First-principles data

At the PBEsol+D3(BJ) level, the neutral Asᵢ defect in CdAs₂O₆ in P-31m (27-atom cell, from the pure elements) shows a formation energy of 5.20 eV.